First-principles data

mBEEF predicts that rhombohedral Ge2Bi2STe4 in R3m, #160 has a conduction-band effective mass of 0.23 m_0.

r²SCAN predicts that Be4IrIn in F-43m (remark: doubtful: the gap is so narrow that the bands may be inverted) has a conduction-band effective mass of 2.46 m_0.

r²SCAN predicts that tetragonal Al2InPAs2 in I-4m2, #119 (remark: doubtful) has a conduction-band effective mass of 0.16 m_0.

GGA-PBEsol predicts that tetragonal LuInV2O8 (lutetium indium vanadium oxide) in I-4, #82 (remark: doubtful) has a conduction-band effective mass of 1.41 m_0.

BLYP gives monoclinic Bi2Ag2RbNaK2 in Pm, #6 a conduction-band effective mass of 0.15 m_0.

GGA-PBEsol gives orthorhombic scandium aluminate in Pmc2_1, #26 a conduction-band effective mass of 1.49 m_0.

MS1 predicts that rhombohedral LiPbF3 (lithium lead fluoride) in R3m, #160 has a conduction-band effective mass of 0.46 m_0.

GGA-PBEsol predicts that monoclinic TaNb5N10 (tantalum niobium nitride) in Cm, #8 has a conduction-band effective mass of 0.37 m_0.

LDA+U gives cubic Sr2AlVO6 (strontium aluminum vanadium oxide) in Fm-3m, #225 (remark: doubtful) a conduction-band effective mass of 1.26 m_0.

LDA predicts that monoclinic AlGa2SbAs2 in Cm, #8 has a conduction-band effective mass of 0.05 m_0.

r²SCAN+D3(BJ) predicts that rhombohedral BaSeSO6 in R3, #146 has a conduction-band effective mass of 1.69 m_0.

r²SCAN gives trigonal TiLuSbO6 in P312, #149 a conduction-band effective mass of 1.00 m_0.

mTASK predicts that orthorhombic Na4CuI5 (sodium copper iodide) in Immm, #71 has a conduction-band effective mass of 1.05 m_0.

r²SCAN gives tetragonal SrCaZn2Cl8 (strontium calcium zinc chloride) in I-4, #82 a conduction-band effective mass of 0.43 m_0.

r²SCAN+D3(BJ) gives orthorhombic KYLuF7 (potassium yttrium lutetium fluoride) in Amm2, #38 a conduction-band effective mass of 0.60 m_0.

EV93 gives Sc2Ga2AlN5 in R3m a conduction-band effective mass of 0.52 m_0.